DFT results

Formula & Space group & Functional & Mean atoms-in-molecules (AIM) basin volume for Rb [Å3] & Mean atoms-in-molecules (AIM) basin volume for Li [Å3] & Mean atoms-in-molecules (AIM) basin volume for Te [Å3] & Mean atoms-in-molecules (AIM) basin volume for I [Å3] \\
\hline
RbLiTeI6 & P312 & r2SCAN+rVV10 & 30.3 & 4.1 & 23.4 & 53.6 \\